{"compound": "NbRhO4", "space_group": "I4_1md", "method": "DFT-r2SCAN", "volume [Å³/atom]": 11.2}
{"compound": "GaAl3N4", "space_group": "P3m1", "method": "DFT-r2SCAN", "remark": "doubtful: it includes the strain energy of another functional's geometry", "energy of formation [eV/atom]": -1.43}